Computed values

1. tetragonal Al2SbAs [P-4m2, No. 115], substitutional F on the As site (F_As), ordered alloy: HSE06 hybrid DFT F–Al nearest-neighbour bond length for charge +2 1.89 Å, off-centre displacement of the F atom at charge +2 1.11 Å, F–Al nearest-neighbour bond length for charge 0 1.88 Å, off-centre displacement of the F atom at charge 0 1.36 Å
2. cubic Pt-Al compound PtAl [P213, No. 198], freestanding 3.9 nm (100) film, 32 atomic layers, both surfaces Al/Pt-terminated and cut 0.92 Å above the next Al/Pt plane, T = 300 K, transport along the higher-conductivity in-plane <100> direction, projected onto atomic spheres: r2SCAN meta-GGA relative contribution of atomic layer 19 from the top (aluminum and platinum) to the ballistic conductance 2.5 %, relative contribution of atomic layer 20 from the top (aluminum and platinum) to the ballistic conductance 2.6 %, relative contribution of atomic layer 21 from the top (aluminum and platinum) to the ballistic conductance 2.4 %, relative contribution of atomic layer 22 from the top (aluminum and platinum) to the ballistic conductance 2.6 %, relative contribution of atomic layer 23 from the top (aluminum and platinum) to the ballistic conductance 2.4 %, relative contribution of atomic layer 24 from the top (aluminum and platinum) to the ballistic conductance 2.5 %
3. ZrF4 in its bulk form [C2/c], etch reaction ZrF4(s) + 2 NMe3(g) → ZrF4(NMe3)2(g): HSE06-D3(BJ)//r2SCAN+rVV10 (remark: only r2SCAN+rVV10 has a lab check's verdict) net reaction energy per atom removed 0.33 eV
4. gas-phase ligand exchange between RuF5 and Al(C2H5)3 to form Ru(C2H5)F4 and Al(C2H5)2F: PBE0-D3(BJ)//ωB97X-D3(BJ) (remark: not checked against measurements) ΔH_rxn at 298 K -321.5 kJ mol⁻¹
5. the reaction Ru(EtCp)(dmpd)* → Ru(dmpd)* + (EtCp)* on Ru(10-15) precovered with 5.9 CO per nm², 1.69 nm² cell, dmpd: 2,4-dimethylpentadienyl: harmonic transition-state theory on rev-vdW-DF2 (remark: this method missed its lab check on clean surfaces' barriers; no saddle was found on the path; may be too fast, as any rise to the separated fragments isn't counted) log10(k_f/s⁻¹) at 200 °C 11.2, log10(k_f/s⁻¹) at 300 °C 11.8, log10(k_f/s⁻¹) at 400 °C 12.3
6. interstitial H near the interface of Al2O3 on cation-terminated In0.5Ga0.5As(001), 5.1 Å into the amorphous Al2O3 from interface 1, the upper cation-terminated (001) face of In0.5Ga0.5As against Al2O3, bonded to 1 O at charge +1, bonded to 2 Al at charge -1, Fermi level at the VBM of In0.5Ga0.5As, against H2 molecules: HISS (remark: one site in one model; not checked against measurements) formation energy (q = -1) 2.81 eV
7. C [Fd-3m], Be on C's site next to O on C's site, charge +1, spin 1/2, about Cs symmetry, nucleus: C with 4 C at 1.50 to 1.55 Å, 1.5 Å from the atom with the most spin: r2SCAN on HSE06 geometries net spin within the atom's Voronoi cell 0.005 electrons
8. short-circuited Au(001)/KNbO3(001)/Au(001) capacitor with a tetragonal P4mm film, 16 cation planes, NbO2/KO terminated (bottom/top), fcc Au electrodes strained to the film, abrupt monodomain model, P pointing toward the top interface: r2SCAN+rVV10 (remark: not checked against measurements; sensitive to the k-mesh; a band edge is near the Fermi level in r2SCAN+rVV10, so carriers may spill into the film) electric displacement at the centre of the film 46.4 μC cm⁻²
9. amorphous InGaZnO4, O atom (bonded to 1 In, 1 Ga and 2 Zn; 2.97 Å from the defect) at an O vacancy with one H 3.4 Å away (charge -1; as H on metal; the missing O was bonded to 3 In and 1 Ga; the metals nearest to the vacant site are Ga at 1.5 Å, Zn at 1.9 Å, Ga at 2.2 Å, Zn at 3.2 Å and Ga at 3.3 Å): r2SCAN meta-GGA (remark: such values missed their lab check; a learned potential made the glass; metals trap two of the electrons, and in HSE06 such forms are almost never as stable as charge +1) oxygen-17 quadrupolar coupling C_Q -2.54 MHz, asymmetry η_Q of the quadrupole coupling tensor 0.85
10. cubic gallium aluminum arsenide Ga7AlAs8 [F-43m, No. 216], substitutional Re on the Al site (Re_Al), ordered alloy: HSE06 hybrid DFT q_max (stable charge states) 1 e, minimum stable charge state 0.00 e
11. wurtzite AlN [P63mc], B on Al's site next to Y on Al's site, charge -1, Cs symmetry, local vibrational mode: the 3rd highest of 3, mostly of atoms other than the defect's B, in a phonon gap: RPBE at r2SCAN's lattice (remark: its lab check passed, but had no case like this) harmonic vibrational wavenumber 594 1/cm
12. single H_Si defect 0.4 Å beneath the Si-terminated ZrSi2(021) surface, axes c < a < b, H sits at the side of the vacancy, whose formation is included: RPBE on rescaled rev-vdW-DF2 geometries (remark: the same calculation in rev-vdW-DF2 missed its lab check on pure metals) energy to substitute H for Si, with H from ½ H2(g) and Si returned to Si(s) 0.66 eV, seg. energy (ref. like site at depth 5.3 Å, negative favors this site) -1.50 eV